Computed values

At the GGA-PBEsol level, SnAl2GeO6 in R3 shows a hole eff. mass (directional harmonic avg.) of 1.553 m₀.
According to HSE06@PBE, the (100) surface of GaInP$_{2}$ in #31 (slab thickness = 4.0 Å) has an E$_{vac}$ − E$_{VBM}$ of 5.93 eV.
According to RPBE, the (101) surface of L10 FeNi in #123 (slab thickness = 6.1 Å) has a work function of 4.56 eV.
At the r²SCAN+D3(BJ)-ATM level, WSTe in R3m shows a V/N of 21.6 A^3/atom.
According to GGA-PBEsol, the (110) surface of CuMnAl$_{2}$ in #123 (slab thickness = 4.0 Å) (remark: doubtful: it includes the strain energy of another functional's geometry) has an E$_{surf}$ of 1.72 J/m^2.
At the GGA-PBEsol level, ZnMg$_{2}$S$_{3}$ in #119 shows a mean electronic dielectric constant ε$_{∞}$ of 4.696, a mean long-wavelength refractive index of 2.167 and a birefringence Δn (n$_{e}$ − n$_{o}$) of -0.034.
According to GGA-PBE, NbTaSc$_{2}$O$_{8}$ in #3 has a V/N of 11.9 A^3/atom.
At the PET-OMAD-S (machine-learned potential) level, neutral S on the Sn site (next to 3 S and 3 Se) in Sn$_{4}$S$_{5}$Se$_{3}$ in #160 (24-atom supercell, elemental reference states) shows a ΔE$_{f}$ of 2.30 eV.
According to SevenNet-l3i5 (machine-learned potential), TiHfN$_{2}$ in #59 has a formation energy of -1.76 eV/atom.
At the GGA-PBE level, the (11$\bar{2}$0) surface of MoTaCN in #187 (slab thickness = 9.0 Å) shows a N(E) within ~0.2 eV of E$_{F}$ of 0.513 states/eV per atom.
According to GGA-PBEsol, a Cl dopant on a C site in InV$_{2}$C in #194 (ε$_{biaxial}$ = +1.5%, strain plane (0001) in the ordered-cell basis, Cl doping level 25%) has an a-axis length of 3.029 Å, a unit cell dimension c of 14.03 Å, a mean distance between the dopant and its 6 nearest neighbours of 2.515 Å and a relative change in volume per atom of 5.382 %.
At the r²SCAN level, NbTaC$_{2}$ in #164 shows an a-axis length of 3.701 Å and a unit cell dimension c of 8.850 Å.
According to GGA-PBE, the (010) surface of WMoSi4 in Cmmm (7.9 Å film) has a work function of 4.42 eV.
At the MACE-MPA-0 (machine-learned potential) level, a Re dopant on a Mo site (site 1 of 2) in Mo$_{3}$TaS$_{8}$ in #187 (sublattice concentration 1/9) (remark: doubtful: it includes the strain energy of another functional's geometry) shows a ΔE$_{sub}$ of 1.51 eV.
According to GGA-PBE, the (110) surface of InAgYNa in #99 (slab thickness = 7.7 Å) has a work function of 3.36 eV.
According to GGA-PBEsol, a Ru dopant on a Co site in CoRh in #187 (sublattice concentration 1/18) has a N(E) within ~0.4 eV of E$_{F}$ of 1.252 states/eV per atom, a degree of spin polarisation around E$_{F}$ of -4.88 %, a total spin magnetic moment of the cell of 38.55 μB and a maximum local spin moment of 1.951 μB.
According to GGA-PBEsol, a neutral vacancy on the Sb sublattice (site 1 of 4) in CoMnSb$_{6}$ in #12 (32-atom supercell, elemental reference states) has a ΔE$_{f}$ of 2.58 eV.
At the r²SCAN level, In4Ga2P3As3 in Cm shows an a-axis length of 18.05 Å, a b-axis length of 4.135 Å and a unit cell dimension c of 8.297 Å.
At the GGA-PBE level, the (010) surface of SnGeN$_{2}$ in #46 (slab thickness = 3.9 Å) shows an E$_{vac}$ − E$_{VBM}$ of 4.95 eV.
According to LDA, the (010) surface of Al$_{4}$NiTi in #38 (slab thickness = 5.9 Å) has a N(E) within ~0.2 eV of E$_{F}$ of 0.684 states/eV per atom.
At the GGA-PBEsol level, a freestanding sheet of aluminum nitride shows an in-plane ⟨Y$_{2D}$⟩ of 112.8 N/m.
At the GGA-PBEsol level, a Li dopant on a Ga site in Ga$_{2}$Y in #191 (sublattice concentration 1/16) shows an a-axis length of 4.364 Å, a unit cell dimension c of 3.575 Å, a mean distance between the dopant and its 3 nearest neighbours of 2.453 Å and a relative change in volume per atom of -3.473 %.
According to GGA-PBEsol, a neutral vacancy on the Al sublattice (next to 2 As and 2 P) in Al$_{5}$PSbAs$_{3}$ in #1 (30-atom supercell) (remark: doubtful) has a total spin magnetic moment of the cell of 0.434 μB and a maximum local spin moment of 0.046 μB.
At the PET-OMat-S (machine-learned potential) level, Li3Sc in Pm-3m (remark: doubtful: the cell and its end members may not have kept one structure) shows a ΔE$_{mix}$ vs. Fm$\bar{3}$m Sc and Fm$\bar{3}$m Li of 236.2 meV/atom.
According to GGA-PBEsol, a neutral vacancy on the Ti sublattice (site 1 of 3) in Ti$_{3}$HfO$_{8}$ in #3 (24-atom supercell, elemental reference states) has a ΔE$_{f}$ of 15.94 eV.
At the r²SCAN level, neutral In on the Al site (site 1 of 2) in Al$_{2}$In$_{3}$As$_{5}$ in #160 (40-atom supercell) shows an average outward displacement of the defect's nearest neighbors of 0.128 Å and a maximum change in position of a host atom of 0.147 Å.
According to HSE, a freestanding sheet of chromium thiophosphate in #12 (number of layers: 1) has a CBM depth below vacuum of 4.42 eV.
At the GGA-PBE level, VNbTi$_{2}$O$_{8}$ in #1 shows a magnetic moment per atom of 0.17 μB per atom.
At the PBE+D4 level, neutral Al on the Ga site in Al$_{2}$GaInO$_{6}$ in #146 (40-atom supercell) shows a computed widest gap in the density of states around E$_{F}$ of 3.247 eV and a computed E$_{gap}$ (HOMO-LUMO) of 3.247 eV.
At the GGA-PBEsol level, the (11$\bar{2}$0) surface of AlInAsSb in #160 (slab thickness = 4.3 Å) shows an E$_{vac}$ − E$_{VBM}$ of 5.22 eV.
At the GGA-PBEsol level, a neutral vacancy on the Ge sublattice (site 2 of 3) in Ge$_{3}$Si$_{2}$C$_{3}$ in #156 (32-atom supercell) shows a N(E) within ~0.4 eV of E$_{F}$ of 0.146 states/eV per atom.
According to r²SCAN+rVV10, the (110) surface of TiFe in Pm-3m (16.5 Å film) (remark: doubtful: it includes the strain energy of another functional's geometry) has an E$_{surf}$ of 3.20 J/m^2.